{"formula": "hexagonal WPBr", "sg": "P-6m2, no. 187", "xc": "PET-MAD-S 1.6 (machine-learned potential)", "remark": "doubtful: it includes the strain energy of another functional's geometry", "ΔE_f [eV/atom]": 0.16}